First-principles data

When the reaction MoOCl4 → MoOCl3* + Cl* at a full inhibitor layer of ethanol (bound by EtOH → C2H5O* + ½ H2; 6.7 per nm²) on clean TiN (100) facet (1.78 nm² cell, gas at 10 Pa) is calculated with transition-state theory on r²SCAN+rVV10 (remark: not checked against measurements; a product has no bond to the surface, and might desorb; each molecule is taken to wait as the bound ion; the adsorbed precursor is ionized, so this holds only at about one per cell; the product can fall back, so it assumes a further step that takes 1 s; with estimated vibrations), the log10 of the net rate per site in s⁻¹ at 250 °C, ignoring competing reactions is -2.5, the log10 of the net rate per site in s⁻¹ at 400 °C, ignoring competing reactions is -2.8 and the log10 of the net rate per site in s⁻¹ at 550 °C, ignoring competing reactions is -4.7.

When the reaction O-H* + MoO2Cl2 → O-MoO2Cl* + HCl at a full inhibitor layer of acetic acid (bound by AcOH + OH* → C2H3O2* + H2O; 0.7 per nm²) on methylated a-SiO₂ (SiOCH model) with 2.8 Si-CH₃ and 1.4 OH per nm² (1.45 nm² cell, gas at 10 Pa) is calculated with transition-state theory on r²SCAN+rVV10 (remark: not checked against measurements; one patch of a glass that a learned potential made; the slab may have a lower form; with estimated vibrations), the log10 of the net rate per site in s⁻¹ at 250 °C, ignoring competing reactions is -6.1, the log10 of the net rate per site in s⁻¹ at 400 °C, ignoring competing reactions is -4.8 and the log10 of the net rate per site in s⁻¹ at 550 °C, ignoring competing reactions is -3.9.